Compound, Symmetry, System, Method, Remark, "ΔE^f (q = +2, EF = Ev, hydrostatic, ΔV/V0 = -1.5%) [meV]", "ΔE^f (q = +2, EF = Ev, hydrostatic, ΔV/V0 = +1.5%) [meV]", "Formation enthalpy change of the defect in charge state +2 with -2% equibiaxial strain in the (001) plane, Fermi energy at the valence-band edge [meV]", "Formation enthalpy change of the defect in charge state +2 with +2% equibiaxial strain in the (001) plane, Fermi energy at the valence-band edge [meV]", "Formation enthalpy change of the defect in charge state +2 with uniaxial loading along [100] to -1% strain, preferred orientation, Fermi energy at the valence-band edge [meV]", "Formation enthalpy change of the defect in charge state +2 with uniaxial loading along [100] to +1% strain, preferred orientation, Fermi energy at the valence-band edge [meV]"
4H-SiC, "P6₃mc, no. 186", "nitrogen–phosphorus complex (N_C–P_C), minimum-energy configuration at every charge state", HSE06 hybrid DFT, the pair may not be bound; not checked against measurements, 197, -190, 658, -285, 231, -24